tetragonal BiBa4Sb (I4mm, #107) by PET-MAD-S 1.6 (machine-learned potential) → elastic tensor component C44 14.10 GPa
Fe3Ni4 (R3m) by SevenNet-l3i5 (machine-learned potential) → elastic tensor component C44 65.68 GPa
trigonal Sn3ZrS8 (P-3m1, #164) by PET-MAD-S 1.6+D3(BJ) (machine-learned potential) → elastic tensor component C44 10.55 GPa, highest Gamma-point phonon wavenumber of the calculated cell 355.1 1/cm, Poisson's ratio (Voigt–Reuss–Hill average) 0.254
tetragonal BiSc2O4Br (P4/mmm, #123) by MACE-MPA-0 (machine-learned potential) → elastic tensor component C44 7.96 GPa, Poisson's ratio (Voigt–Reuss–Hill average) 0.357
InGaSb2 (P3m1) by PET-OMat-S+D3(BJ) (machine-learned potential) → elastic tensor component C44 17.21 GPa, Poisson's ratio (Voigt–Reuss–Hill average) 0.294, empirically estimated Vickers hardness 3.088 GPa, polycrystalline longitudinal sound velocity 3.551 km s⁻¹, transverse wave speed cT in a polycrystalline solid 1.918 km s⁻¹, Debye temperature ΘD from the average sound velocity 200.8 K
tetragonal ordered Sn0.1Si0.4Ge0.5 (I-4, #82) by PET-MAD-S 1.6+D3(BJ) (machine-learned potential) → elastic tensor component C44 53.36 GPa, Poisson's ratio (Voigt–Reuss–Hill average) 0.258, empirically estimated Vickers hardness 6.440 GPa
tetragonal Sc3P2 (P4/m, #83) by MACE-MPA-0 (machine-learned potential) → elastic tensor component C44 57.34 GPa
trigonal MgCd2SeTe2 (P3m1, #156) by PET-OMAD-S (machine-learned potential) → elastic tensor component C44 11.06 GPa, highest Gamma-point phonon wavenumber of the calculated cell 284.1 1/cm
CaPb3I8 (P-3m1) by PET-MAD-S 1.6+D3(BJ) (machine-learned potential) → elastic tensor component C44 4.91 GPa, highest Gamma-point phonon wavenumber of the calculated cell 177.7 1/cm, E_mix (ref. PbI2 and CaI2, both P-3m1) -3.463 meV/atom, Poisson's ratio (Voigt–Reuss–Hill average) 0.288
NaBiSSe (R3m) by PET-OMat-S (machine-learned potential) → elastic tensor component C44 20.16 GPa, Poisson's ratio (Voigt–Reuss–Hill average) 0.253, polycrystalline longitudinal sound velocity 3.505 km s⁻¹, transverse wave speed cT in a polycrystalline solid 2.016 km s⁻¹, Debye temperature ΘD from the average sound velocity 225.0 K
FeNiTi2O6 (R3) by CHGNet 0.3.0 (machine-learned potential) → elastic tensor component C44 38.17 GPa, Poisson's ratio (Voigt–Reuss–Hill average) 0.352, polycrystalline longitudinal sound velocity 6.356 km s⁻¹, transverse wave speed cT in a polycrystalline solid 3.040 km s⁻¹, Debye temperature ΘD from the average sound velocity 463.2 K
rhombohedral AlScO3 (R32, #155) by MACE-MPA-0 (machine-learned potential) → elastic tensor component C44 88.81 GPa